Crystal; Symmetry; System; Theory; Result
tetragonal Cs₂CrH₅; P4/mmm; -; DFT (r2SCAN); net magnetization 0.00 μ_B/atom
monoclinic Ga₈Sn₂O₁₅; C2/c; wavelength: 633, thickness: 10; DFT (r2SCAN); "lowest plasma energy Ep over electric-field directions 1.44 eV; second-largest principal plasma energy ħω_p as a fraction of the largest 0.84; photon-energy span of the optically clear window above the lowest-lying plasmon mode 0.47 eV; reflectivity R(λ = 633 nm) 36 %; −Re(ε)/Im(ε) at a wavelength of 633 nm 0.42; lightness in CIE L*a*b* colour space 36"
TiPdPb; I-4c2; (001) surface; DFT (r2SCAN); WF 4.08 eV
tetragonal YRu₂Si₂; I4/mmm; (001) facet; r2SCAN+rVV10; surface energy 1.87 J m-2